{"compound": "Cu3Zn2", "space_group": "R-3m", "method": "GGA-PBE", "remark": "doubtful", "density of states within about 0.2 eV of the Fermi level [states/eV per atom]": 0.344}
{"compound": "ZrWN2", "space_group": "P-6m2", "system": "P = 4 GPa", "method": "DFT-LDA", "density of states within about 0.2 eV of the Fermi level [states/eV per atom]": 0.211, "mean Fermi velocity [10⁵ m/s]": 2.878}
{"compound": "ordered NbMoS2.5Se1.5", "system": "2D sheet, biaxial in-plane strain ε = +1%", "method": "PW91", "density of states within about 0.2 eV of the Fermi level [states/eV per atom]": 0.538}
{"compound": "RhNiCu", "space_group": "P3m1", "method": "GGA-PBE", "density of states within about 0.2 eV of the Fermi level [states/eV per atom]": 1.129, "mean Fermi velocity [10⁵ m/s]": 3.084, "spin polarisation near the Fermi level [%]": -36.69, "largest spin moment on one atom [μB]": 0.714}
{"compound": "Ni3Cu5", "space_group": "Cm", "system": "+2.25% equibiaxial strain in (001)", "method": "GGA-PBE", "remark": "doubtful", "density of states within about 0.2 eV of the Fermi level [states/eV per atom]": 0.782}
{"compound": "ordered LiCa2Zn0.5Cd0.5", "space_group": "R-3m", "system": "+3% biaxial strain parallel to (0001), zero out-of-plane strain", "method": "GGA-PBEsol", "density of states within about 0.2 eV of the Fermi level [states/eV per atom]": 0.989, "energy relative to the unstrained cell [meV/atom]": 8.201, "mean in-plane stress, positive in tension [GPa]": 1.628}
{"compound": "cubic perovskite BaMoO3", "space_group": "Pm-3m", "method": "r²SCAN", "density of states within about 0.2 eV of the Fermi level [states/eV per atom]": 0.382}
{"compound": "BiRuO3", "space_group": "R3c", "method": "DFT-LDA", "density of states within about 0.2 eV of the Fermi level [states/eV per atom]": 0.697}
{"compound": "TaNbMoP3", "space_group": "R3", "system": "-1.6% equibiaxial strain in (10-10)", "method": "GGA-PBEsol", "density of states within about 0.2 eV of the Fermi level [states/eV per atom]": 0.399, "energy relative to the unstrained cell [meV/atom]": 10.06, "mean in-plane stress, positive in tension [GPa]": -6.626}
{"compound": "CdB2CGe", "space_group": "Pmn2_1", "method": "rSCAN", "density of states within about 0.2 eV of the Fermi level [states/eV per atom]": 0.160}
{"compound": "BaIr2B2", "space_group": "I4/mmm", "system": "on the lattice of BaIr2P2", "method": "GGA-PBE", "density of states within about 0.2 eV of the Fermi level [states/eV per atom]": 0.323}
{"compound": "Be3PbS2Se2", "space_group": "R3m", "method": "GGA-PBE", "density of states within about 0.2 eV of the Fermi level [states/eV per atom]": 0.149}
{"compound": "Zr3CN", "space_group": "R3c", "system": "+3% biaxial strain in the (0001) plane", "method": "r²SCAN", "density of states within about 0.2 eV of the Fermi level [states/eV per atom]": 0.755}
{"compound": "HfSnSe4", "space_group": "P-4m2", "method": "GGA-PBE", "density of states within about 0.2 eV of the Fermi level [states/eV per atom]": 0.215}
{"compound": "VGeSi", "space_group": "F222", "method": "GGA-PBEsol", "density of states within about 0.2 eV of the Fermi level [states/eV per atom]": 0.610}
{"compound": "RuCoNiSi6", "space_group": "P3m1", "system": "+2.25% shear strain between [0001] and [1-100]", "method": "revPBE", "density of states within about 0.2 eV of the Fermi level [states/eV per atom]": 0.368}